First-principles data

When Cl diffusion along the Σ9 (221)[1-10] symmetric tilt grain boundary in fcc Rh is calculated with RPBE (remark: the same calculation in r2SCAN missed its lab check), the relative energy of substitutional Cl, referenced to the most stable Cl state there is 0.00 eV, the energy of the Cl–vacancy complex on Rh sites above the most stable Cl configuration there is 0.39 eV and the energy of interstitial or interstitialcy Cl above the most favourable Cl configuration there is 0.66 eV.